Relaxed structures from a DFT study of interstitial N near the interface of SiO2 on Si3N4

They can include metastable forms and reference structures, such as a clean host or a free molecule. Learned potentials proposed many of the starting structures, and made any amorphous part.

A periodic cell (H11N82O75Si97, charge +1), relaxed in r2SCAN:
265
Lattice="11.3 0 0 0 11.3 0 0.0291 0.0511 25.4063" pbc="T T T"
Si 1.039 7.932 0.001
O 6.3 10.138 0.141
Si 6.875 8.622 0.237
N 1.792 6.461 0.347
Si 3.215 9.728 0.336
O 10.51 10.575 0.297
O 9.003 5.888 0.375
N 10.708 7.859 0.429
Si 9.636 2.246 0.671
O 4.992 5.919 0.798
N 4.186 8.358 0.823
O 11.09 2.939 0.919
N 1.673 9.263 0.889
Si 1.16 2.007 1.05
Si 6.125 4.796 1.083
N 3.778 11.145 1.105
N 8.308 3.092 1.276
Si 3.482 3.818 1.33
Si 5.512 10.908 1.289
Si 10.011 6.608 1.415
N 6.268 1.037 1.614
O 2.559 2.528 1.676
N 5.093 3.508 1.727
N 9.265 0.858 1.803
N 6.641 7.964 1.827
Si 10.623 11.115 1.865
N 11.209 5.501 2.002
Si 1.532 6.123 1.97
Si 7.78 1.588 2.063
N 0.677 0.872 2.207
N 2.723 4.955 2.341
N 7.114 5.277 2.43
Si 5.04 8.41 2.378
Si 1.303 9.188 2.586
Si 5.525 2.152 2.728
Si 8.042 3.885 2.787
N 10.978 9.766 2.848
N 5.214 10.048 2.808
Si 7.401 6.919 2.95
N 9.155 7.097 2.909
Si 3.764 11.014 2.899
H 10.264 9.051 2.951
N 1.478 7.536 3.077
N 7.088 2.541 3.405
Si 10.984 4.611 3.454
H 3.638 6.868 3.463
N 2.387 10.175 3.518
N 4.314 1.261 3.641
N 0.879 3.42 3.742
N 9.489 3.848 3.73
N 4.414 7.472 3.687
Si 0.708 1.687 3.822
Si 2.386 4.235 3.855
H 9.715 1.835 4.062
N 10.462 1.274 4.437
Si 9.667 6.718 4.548
N 11.167 5.988 4.647
N 6.835 7.354 4.589
N 2.421 5.664 4.736
Si 1.347 6.914 4.726
N 1.957 1.137 4.902
N 3.437 3.518 4.999
Si 3.525 1.855 5.11
Si 1.892 10.711 5.099
H 7.408 2.44 5.201
N 8.459 5.545 5.154
Si 5.245 7.19 5.161
Si 9.031 3.99 5.444
N 0.325 10.4 5.667
Si 10.278 0.302 5.77
Si 7.794 6.842 5.944
N 9.271 7.778 5.857
N 8.059 2.69 5.957
Si 3.31 4.98 5.966
N 4.87 5.658 6.031
N 1.851 7.7 6.21
N 3.075 10.141 6.238
H 10.89 4.941 6.334
N 8.915 10.678 6.273
H 5.555 10.661 6.422
N 10.199 4.258 6.628
N 5.066 8.263 6.556
N 4.178 1.527 6.688
Si 3.352 8.522 6.793
Si 9.297 9.085 6.902
Si 4.286 11.125 6.972
N 10.739 0.855 7.298
N 2.277 5.17 7.375
Si 5.794 5.266 7.447
N 7.006 6.551 7.415
Si 0.361 10.64 7.372
Si 7.463 2.482 7.549
N 6.062 3.54 7.652
Si 1.823 6.795 7.74
Si 7.981 10.897 7.75
N 7.697 9.16 7.754
N 6.795 0.866 7.921
Si 6.333 8.134 7.867
N 10.761 9.293 7.954
N 1.632 0.207 8.149
Si 4.672 2.547 8.089
Si 10.247 3.795 8.239
N 0.581 3.161 8.272
N 3.165 7.691 8.324
Si 0.529 1.493 8.402
N 8.922 2.718 8.502
Si 1.956 4.065 8.633
N 4.218 10.841 8.702
N 3.261 3.085 8.881
N 4.899 5.542 8.862
N 0.582 6.957 8.944
Si 5.662 0.373 9.242
N 8.882 11.174 9.189
Si 0.239 8.612 9.304
Si 4.293 7.019 9.447
Si 2.598 10.969 9.44
N 5.613 8.149 9.473
Si 9.4 1.475 9.592
N 10.208 4.868 9.573
H 5.268 4.984 9.625
N 5.097 1.862 9.714
N 1.697 9.548 9.877
N 11.086 1.28 9.966
H 9.348 4.861 10.103
N 1.695 4.828 10.166
Si 0.235 5.743 10.199
N 6.469 10.651 10.302
Si 3.568 2.302 10.421
N 2.413 0.998 10.677
Si 8.053 11.185 10.677
Si 5.857 9.148 10.85
N 10.895 8.697 10.891
N 8.428 1.59 10.983
N 3.844 6.51 11.038
H 8.78 7.065 11.038
Si 2.915 5.031 11.349
Si 0.646 0.875 11.371
Si 1.163 9.225 11.474
N 3.678 3.495 11.705
N 11.15 6.258 11.832
Si 9.961 7.554 11.764
O 7.027 8.753 11.944
N 4.452 9.196 11.916
N 8.7 10.767 12.236
Si 3.751 7.656 12.32
N 0.929 10.692 12.283
N 2.021 8.027 12.421
Si 9.072 1.185 12.494
N 10.774 1.616 12.587
O 2.216 5.423 12.777
O 5.637 4.768 12.911
Si 1.133 6.617 12.927
Si 7.421 9.964 13.001
N 6.071 11.092 13.038
Si 4.548 3.575 13.237
N 9.624 8.18 13.322
Si 4.596 10.267 13.322
H 10.173 9.019 13.492
O 5.405 2.275 13.614
O 3.238 11.132 13.551
O 8.039 1.649 13.687
N 4.656 7.069 13.753
Si 1.67 10.768 13.811
Si 6.018 5.985 13.909
O 7.466 6.776 13.914
Si 6.501 1.169 13.969
Si 0.113 1.933 14.113
O 1.207 3.116 14.133
O 0.821 6.868 14.516
Si 8.421 7.978 14.519
O 0.897 0.605 14.633
O 3.611 3.829 14.586
N 7.571 9.472 14.647
O 1.447 9.443 14.692
N 4.848 9.567 14.908
O 10.262 2.274 15.177
Si 4.52 7.938 15.24
O 6.183 5.179 15.322
Si 2.253 3.363 15.358
Si 1.521 8.018 15.428
O 6.384 0.552 15.484
Si 6.294 10.209 15.633
O 3.04 7.656 15.823
O 9.127 7.827 15.967
O 2.461 1.949 16.176
O 5.617 7.417 16.344
O 1.504 4.396 16.419
Si 6.332 5.99 16.708
Si 10.224 2.063 16.77
O 10.519 5.847 16.799
O 0.827 8.22 16.889
O 8.76 1.544 17.136
O 0.097 1.07 17.24
Si 9.304 6.822 17.213
O 6.205 9.957 17.245
Si 1.702 0.999 17.281
O 7.835 6.125 17.311
O 1.917 10.654 17.3
Si 0.198 4.702 17.374
O 10.523 3.435 17.538
O 5.499 5.157 17.775
Si 1.093 9.419 17.928
O 4.724 2.8 18.35
Si 8.004 1.787 18.535
O 7.324 3.259 18.564
O 9.687 7.528 18.64
O 11.004 9.79 18.641
Si 5.862 10.779 18.604
O 4.399 0.17 18.674
O 6.856 0.713 18.724
O 2.292 1.596 18.666
Si 5.847 3.908 18.723
O 0.606 5.122 18.874
Si 3.854 1.646 19.08
N 2.152 8.802 19.387
Si 9.954 8.873 19.51
O 9.086 1.482 19.691
O 8.536 9.57 19.776
O 2.581 9.864 19.858
O 6.017 9.861 19.941
O 5.795 4.573 20.192
O 3.871 6.501 20.224
Si 0.73 4.931 20.471
O 3.93 2.08 20.635
O 1.861 3.801 20.688
Si 2.577 7.361 20.652
O 1.303 6.417 20.924
Si 7.353 9.847 20.869
O 10.671 8.773 20.973
Si 4.897 5.544 21.106
Si 8.99 0.983 21.23
O 10.655 4.521 21.264
Si 3.14 3.202 21.486
O 7.686 11.322 21.499
O 10.273 0.062 21.592
O 2.957 8.322 21.875
O 8.962 2.399 22.019
O 4.01 4.492 21.963
O 5.814 6.499 21.994
O 7.254 8.704 22.011
Si 10.873 9.954 22.109
O 1.168 10.218 22.318
Si 10.04 3.538 22.454
O 2.646 2.421 22.783
Si 6.817 7.395 22.891
O 11.285 2.668 22.984
Si 2.205 9.191 23.016
O 8.108 6.493 23.289
O 10.158 9.44 23.459
Si 1.409 2.918 23.669
O 9.332 4.325 23.683
O 1.462 4.603 23.725
O 1.257 8.152 23.816
O 3.674 6.528 24.008
O 3.225 9.842 24.09
Si 8.335 5.356 24.441
N 6.103 7.779 24.396
Si 2.536 5.487 24.584
H 9.539 1.815 24.705
O 1.513 1.863 24.896
O 6.916 4.766 25.014
Si 4.697 7.159 25.14
Si 9.964 9.257 25.058
O 3.349 4.22 25.186
O 8.438 8.883 25.296

A periodic cell (H11N82O75Si97, charge +1, net moment 2 μB), relaxed in r2SCAN:
265
Lattice="11.3 0 0 0 11.3 0 0.0291 0.0511 25.4063" pbc="T T T"
O 6.316 10.107 0.138
Si 6.89 8.588 0.229
N 1.806 6.422 0.32
Si 3.228 9.697 0.306
O 10.516 10.55 0.305
O 9.003 5.856 0.418
N 10.729 7.833 0.428
Si 9.662 2.209 0.666
O 4.996 5.905 0.81
N 4.203 8.329 0.811
O 11.106 2.914 0.932
N 1.688 9.233 0.872
Si 1.171 1.974 1.076
Si 6.118 4.776 1.085
N 3.785 11.112 1.095
N 8.321 3.048 1.25
Si 3.493 3.788 1.335
Si 5.516 10.875 1.276
Si 10.036 6.59 1.413
N 6.269 1.007 1.605
O 2.563 2.508 1.709
N 5.102 3.484 1.743
N 9.281 0.83 1.839
N 6.66 7.94 1.833
Si 1.561 6.108 1.948
Si 10.638 11.079 1.862
Si 7.783 1.552 2.039
N 11.235 5.494 2.002
N 0.67 0.856 2.24
N 2.741 4.939 2.335
N 7.122 5.244 2.434
Si 5.051 8.381 2.364
Si 1.325 9.167 2.567
Si 5.536 2.122 2.727
Si 8.052 3.848 2.744
N 5.223 10.019 2.803
Si 7.421 6.885 2.934
N 9.171 7.06 2.934
H 10.287 9.011 2.913
N 10.994 9.736 2.853
Si 3.775 10.987 2.89
N 1.51 7.52 3.058
N 7.109 2.508 3.388
Si 11 4.62 3.448
H 3.708 6.801 3.462
N 2.393 10.162 3.514
N 4.326 1.235 3.644
N 9.485 3.879 3.702
N 4.455 7.442 3.69
H 9.694 1.509 3.83
Si 0.705 1.694 3.836
N 0.884 3.427 3.756
Si 2.401 4.23 3.849
N 10.451 1.33 4.47
Si 9.711 6.742 4.567
N 6.886 7.231 4.607
N 2.451 5.662 4.725
N 11.198 5.995 4.655
Si 1.388 6.919 4.708
N 1.957 1.138 4.905
N 3.446 3.511 4.996
Si 3.531 1.847 5.105
Si 1.896 10.708 5.091
H 7.403 2.385 5.184
Si 5.269 7.155 5.172
N 8.56 5.52 5.295
Si 9.049 3.889 5.392
N 0.33 10.403 5.668
Si 10.28 0.305 5.767
N 8.04 2.657 5.944
N 9.287 7.791 5.874
Si 3.32 4.975 5.964
N 4.881 5.646 6.046
Si 7.831 6.843 6.003
N 1.877 7.714 6.186
N 3.087 10.152 6.233
H 10.931 4.895 6.256
N 8.913 10.691 6.268
H 5.559 10.667 6.443
N 5.098 8.265 6.533
N 10.218 4.241 6.582
N 4.183 1.536 6.685
Si 3.379 8.531 6.773
Si 9.31 9.111 6.915
Si 4.287 11.138 6.98
N 10.742 0.879 7.28
N 2.274 5.192 7.359
N 7.013 6.558 7.448
Si 0.373 10.666 7.368
Si 7.447 2.488 7.546
Si 5.794 5.273 7.471
N 6.059 3.55 7.653
Si 1.835 6.824 7.725
N 7.709 9.172 7.759
Si 7.979 10.914 7.755
N 6.79 0.881 7.921
Si 6.337 8.153 7.876
N 10.766 9.324 7.952
N 1.636 0.25 8.137
Si 4.66 2.561 8.085
N 0.556 3.206 8.227
Si 10.226 3.83 8.241
N 3.183 7.709 8.305
Si 0.522 1.526 8.383
N 8.913 2.75 8.481
Si 1.949 4.099 8.621
N 4.212 10.865 8.707
N 3.243 3.105 8.864
N 4.896 5.556 8.877
N 0.591 6.994 8.923
Si 5.654 0.397 9.249
N 8.885 11.206 9.184
Si 0.248 8.648 9.301
Si 2.59 11.008 9.439
N 10.187 4.932 9.532
Si 4.293 7.042 9.453
N 5.614 8.174 9.473
Si 9.393 1.51 9.585
H 5.259 5.004 9.648
N 5.085 1.89 9.708
N 11.083 1.344 9.946
N 1.694 9.587 9.863
N 1.676 4.851 10.15
H 9.327 4.942 10.062
Si 0.228 5.789 10.179
N 6.472 10.675 10.292
Si 3.558 2.338 10.42
N 2.4 1.044 10.662
Si 8.052 11.22 10.678
N 10.888 8.742 10.876
Si 5.856 9.176 10.856
N 8.42 1.631 10.967
N 3.835 6.536 11.036
H 8.77 7.116 10.989
Si 2.897 5.064 11.344
Si 0.631 0.933 11.365
Si 1.154 9.274 11.466
N 3.662 3.532 11.697
Si 9.94 7.598 11.738
N 11.127 6.298 11.8
O 7.038 8.794 11.933
N 4.453 9.219 11.914
N 8.697 10.819 12.236
Si 3.738 7.686 12.324
N 0.925 10.753 12.256
N 2.007 8.054 12.37
Si 9.057 1.242 12.492
N 10.764 1.682 12.573
O 2.178 5.457 12.754
O 5.616 4.803 12.923
Si 1.108 6.664 12.903
Si 7.422 10.004 13.002
N 6.068 11.126 13.025
Si 4.521 3.619 13.247
N 9.587 8.212 13.291
Si 4.597 10.299 13.321
H 10.169 9.019 13.498
O 3.263 11.21 13.497
O 5.361 2.307 13.629
O 8.001 1.711 13.658
N 4.615 7.098 13.768
Si 1.696 10.857 13.774
Si 5.984 6.019 13.933
O 7.429 6.809 13.904
Si 6.474 1.207 13.966
Si 0.09 2.006 14.113
O 1.124 3.24 14.18
O 0.783 6.944 14.475
Si 8.398 8 14.506
O 0.936 0.701 14.591
O 3.564 3.922 14.561
O 1.506 9.497 14.577
N 7.558 9.5 14.638
N 4.832 9.595 14.904
O 10.194 2.252 15.151
O 6.16 5.215 15.344
Si 4.468 7.969 15.266
Si 2.215 3.481 15.374
Si 1.471 8.11 15.388
O 6.375 0.577 15.474
Si 6.283 10.232 15.631
O 2.974 7.709 15.821
O 9.129 7.847 15.929
O 2.485 2.071 16.153
O 5.56 7.427 16.366
O 1.491 4.477 16.478
Si 6.324 6.02 16.74
O 0.68 8.451 16.743
Si 10.184 2.15 16.76
O 10.594 5.988 16.892
O 1.88 10.816 17.133
Si 1.719 1.13 17.249
O 8.777 1.526 17.181
Si 9.313 6.904 17.224
O 6.222 9.961 17.234
O 0.124 1.276 17.263
O 7.843 6.186 17.298
O 10.393 3.579 17.439
Si 0.183 4.768 17.449
O 5.541 5.161 17.828
Si 1.098 9.579 17.828
O 4.756 2.776 18.379
Si 8.004 1.765 18.572
O 7.348 3.246 18.567
O 9.651 7.642 18.628
O 11.033 9.915 18.633
Si 5.865 10.746 18.614
O 4.397 0.12 18.68
O 6.848 0.695 18.743
O 2.336 1.629 18.655
Si 5.874 3.887 18.753
O 2.28 9.001 18.867
O 0.586 5.002 18.993
Si 3.889 1.606 19.089
N 1.713 7.838 19.329
Si 10.028 8.957 19.494
O 9.049 1.48 19.765
O 8.599 9.641 19.814
O 6.052 9.807 19.93
O 5.824 4.479 20.249
O 3.877 6.344 20.37
Si 0.744 4.77 20.586
O 3.97 1.964 20.664
O 1.854 3.602 20.748
Si 2.519 7.155 20.723
Si 7.376 9.803 20.872
O 10.71 8.799 20.972
Si 4.915 5.406 21.199
O 1.37 6.127 21.246
Si 8.947 0.939 21.288
O 10.634 4.365 21.327
Si 3.162 3.056 21.532
O 10.258 0.06 21.643
O 7.655 11.266 21.563
O 2.907 8.325 21.787
O 4.049 4.321 22.047
O 7.266 8.616 21.982
O 8.908 2.324 22.133
O 5.861 6.348 22.084
Si 10.892 9.957 22.116
O 1.174 10.247 22.368
Si 10.025 3.431 22.531
O 2.653 2.273 22.829
Si 6.852 7.325 22.891
Si 2.212 9.166 22.97
O 11.266 2.555 23.071
O 8.162 6.46 23.33
O 10.168 9.41 23.462
Si 1.417 2.804 23.692
O 9.351 4.252 23.768
O 1.475 4.486 23.766
O 1.272 8.126 23.794
O 3.687 6.475 23.995
O 3.25 9.784 24.066
N 6.127 7.737 24.396
Si 8.355 5.315 24.47
Si 2.55 5.422 24.564
H 9.569 1.721 24.725
O 1.532 1.771 24.943
O 6.922 4.742 25.034
Si 9.979 9.229 25.05
Si 4.707 7.125 25.12
O 3.393 4.184 25.193
O 8.459 8.855 25.326
Si 1.087 7.949 25.377

A periodic cell (H11N82O75Si97, charge -1), relaxed in r2SCAN:
265
Lattice="11.3 0 0 0 11.3 0 0.0291 0.0511 25.4063" pbc="T T T"
O 6.311 10.127 0.131
Si 6.883 8.605 0.224
N 1.795 6.432 0.324
Si 3.221 9.707 0.29
O 10.515 10.569 0.326
O 9 5.875 0.389
N 10.726 7.847 0.428
Si 9.641 2.228 0.681
O 4.998 5.916 0.798
N 4.197 8.344 0.8
O 11.097 2.917 0.928
N 1.684 9.241 0.868
Si 1.166 1.984 1.065
Si 6.124 4.792 1.089
N 3.782 11.126 1.08
N 8.316 3.079 1.29
Si 3.486 3.806 1.33
Si 5.516 10.896 1.272
Si 10.018 6.605 1.409
N 6.273 1.024 1.616
O 2.562 2.519 1.692
N 5.095 3.5 1.739
N 9.268 0.846 1.831
N 6.641 7.952 1.818
Si 1.535 6.111 1.948
Si 10.626 11.104 1.886
N 11.211 5.492 2
Si 7.784 1.578 2.074
N 0.68 0.861 2.23
N 2.724 4.947 2.334
N 7.113 5.27 2.438
Si 5.04 8.397 2.356
Si 1.314 9.173 2.562
Si 5.528 2.14 2.727
Si 8.044 3.88 2.794
N 5.214 10.036 2.792
Si 7.404 6.917 2.947
N 9.159 7.102 2.9
H 10.28 9.025 2.928
N 10.99 9.747 2.856
Si 3.765 10.999 2.877
N 1.487 7.524 3.062
N 7.087 2.532 3.411
Si 10.985 4.61 3.454
H 3.637 6.865 3.457
N 2.389 10.166 3.506
N 4.315 1.247 3.634
N 0.881 3.419 3.747
N 9.495 3.845 3.735
N 4.413 7.47 3.676
Si 0.709 1.688 3.831
Si 2.388 4.233 3.848
H 9.724 1.866 4.084
N 10.462 1.282 4.443
Si 9.666 6.719 4.538
N 11.168 5.993 4.641
N 6.833 7.378 4.577
N 2.423 5.66 4.729
Si 1.352 6.913 4.713
N 1.963 1.134 4.9
N 3.442 3.516 4.991
Si 3.529 1.853 5.101
N 8.448 5.554 5.121
Si 1.895 10.706 5.087
H 7.418 2.456 5.195
Si 5.248 7.204 5.15
Si 9.034 4.016 5.451
N 0.327 10.407 5.661
Si 10.279 0.307 5.772
N 9.273 7.781 5.848
Si 7.792 6.847 5.923
N 8.066 2.706 5.953
Si 3.315 4.983 5.959
N 4.874 5.662 6.017
N 1.858 7.701 6.198
N 3.077 10.142 6.23
H 10.873 4.978 6.349
N 8.916 10.683 6.266
H 5.556 10.674 6.41
N 5.069 8.273 6.546
N 10.191 4.285 6.637
N 4.181 1.533 6.681
Si 3.359 8.521 6.788
Si 9.298 9.088 6.893
Si 4.285 11.13 6.965
N 10.74 0.859 7.298
N 2.281 5.175 7.365
Si 5.798 5.274 7.433
N 7.01 6.556 7.4
Si 0.365 10.647 7.367
Si 7.471 2.49 7.543
N 6.068 3.547 7.644
Si 1.826 6.8 7.734
N 7.699 9.163 7.744
Si 7.982 10.9 7.746
N 6.799 0.874 7.91
Si 6.331 8.139 7.854
N 10.764 9.297 7.943
N 1.64 0.22 8.131
Si 4.677 2.555 8.082
Si 10.259 3.798 8.235
N 0.594 3.164 8.265
N 3.167 7.693 8.318
Si 0.534 1.501 8.399
N 8.931 2.721 8.493
Si 1.961 4.073 8.628
N 4.22 10.851 8.691
N 4.907 5.551 8.848
N 3.273 3.103 8.874
N 0.58 6.965 8.932
Si 5.665 0.381 9.232
N 8.882 11.175 9.182
Si 0.243 8.622 9.297
Si 4.298 7.024 9.443
Si 2.597 10.984 9.43
N 5.616 8.158 9.461
Si 9.405 1.475 9.582
N 10.22 4.866 9.574
H 5.268 4.988 9.611
N 5.102 1.871 9.705
N 1.695 9.565 9.858
N 11.087 1.279 9.956
H 9.364 4.853 10.109
N 1.705 4.845 10.156
Si 0.24 5.754 10.198
N 6.471 10.657 10.285
Si 3.573 2.316 10.417
N 2.414 1.018 10.654
Si 8.053 11.195 10.672
Si 5.859 9.156 10.843
N 10.899 8.714 10.881
N 8.428 1.6 10.967
N 3.868 6.508 11.034
H 8.789 7.082 11.014
Si 2.919 5.044 11.349
Si 0.641 0.89 11.369
Si 1.171 9.242 11.463
N 3.675 3.504 11.703
N 11.15 6.273 11.822
Si 9.962 7.569 11.753
O 7.04 8.767 11.921
N 4.458 9.202 11.905
N 8.7 10.785 12.229
Si 3.76 7.66 12.319
N 0.95 10.715 12.262
N 2.029 8.02 12.357
Si 9.068 1.204 12.486
N 10.772 1.636 12.574
O 2.21 5.436 12.767
O 5.619 4.771 12.94
Si 1.135 6.642 12.925
Si 7.425 9.972 12.995
N 6.075 11.1 13.015
Si 4.522 3.584 13.259
N 9.603 8.192 13.301
Si 4.599 10.28 13.315
H 10.203 8.982 13.524
O 3.27 11.197 13.498
O 5.378 2.277 13.616
O 8.013 1.678 13.651
N 4.651 7.083 13.755
Si 1.709 10.809 13.792
Si 6.006 5.995 13.934
O 7.456 6.783 13.898
Si 6.486 1.176 13.956
Si 0.093 1.947 14.12
O 1.144 3.167 14.177
O 0.81 6.93 14.489
Si 8.411 7.983 14.512
O 0.913 0.632 14.601
O 3.571 3.846 14.583
O 1.558 9.441 14.575
N 7.557 9.476 14.631
N 4.837 9.576 14.893
O 10.191 2.208 15.142
O 6.196 5.197 15.346
Si 4.492 7.947 15.259
Si 2.217 3.388 15.396
Si 1.502 8.082 15.444
O 6.382 0.554 15.464
Si 6.282 10.212 15.629
O 3.016 7.641 15.803
O 9.134 7.853 15.94
O 2.455 1.978 16.173
O 5.618 7.425 16.335
O 1.488 4.417 16.464
Si 6.361 6.016 16.737
Si 10.175 2.124 16.755
O 0.755 8.393 16.803
O 10.601 5.972 16.851
O 8.741 1.549 17.163
Si 9.348 6.907 17.231
O 6.21 9.957 17.229
O 1.827 10.718 17.167
Si 1.684 1.001 17.279
O 0.094 1.253 17.283
O 7.874 6.182 17.306
O 10.366 3.574 17.394
Si 0.176 4.743 17.414
O 5.553 5.169 17.811
Si 1.311 9.344 18.06
O 4.716 2.802 18.366
Si 7.989 1.77 18.567
O 7.312 3.242 18.602
O 9.699 7.627 18.638
Si 5.854 10.743 18.612
O 4.411 0.154 18.686
O 6.857 0.679 18.736
O 2.303 1.597 18.663
O 11.165 9.866 18.723
Si 5.839 3.902 18.76
O 2.763 9.149 18.809
O 0.546 4.981 18.958
Si 3.855 1.621 19.081
N 1.793 7.985 19.218
Si 10.089 8.954 19.506
O 9.058 1.492 19.743
O 8.633 9.64 19.772
O 6.073 9.8 19.917
O 5.768 4.525 20.24
O 3.821 6.396 20.327
Si 0.724 4.822 20.554
Si 2.443 7.269 20.569
O 3.95 2.015 20.651
O 1.829 3.649 20.744
Si 7.413 9.8 20.833
O 10.642 8.764 21.038
O 1.312 6.21 21.143
Si 4.847 5.482 21.163
Si 8.967 0.942 21.264
O 10.62 4.396 21.313
Si 3.142 3.11 21.515
O 7.677 11.266 21.532
O 10.272 0.067 21.634
O 2.906 8.319 21.766
O 4.015 4.381 22.035
O 7.291 8.628 21.963
O 8.915 2.33 22.108
O 5.822 6.403 22.051
Si 10.884 9.953 22.124
O 1.165 10.242 22.369
Si 10.019 3.453 22.508
O 2.648 2.317 22.816
Si 6.835 7.346 22.866
Si 2.213 9.149 22.938
O 11.26 2.584 23.059
O 8.13 6.458 23.304
O 10.161 9.451 23.488
Si 1.41 2.836 23.68
O 9.333 4.264 23.745
O 1.463 4.518 23.761
O 1.268 8.123 23.788
O 3.682 6.496 23.998
O 3.238 9.782 24.052
N 6.124 7.76 24.382
Si 8.341 5.327 24.453
Si 2.543 5.447 24.56
H 9.531 1.771 24.73
O 1.526 1.798 24.928
O 6.918 4.744 25.031
Si 4.708 7.142 25.114
Si 9.977 9.253 25.07
O 3.381 4.203 25.188
O 8.455 8.873 25.34
Si 1.081 7.961 25.369
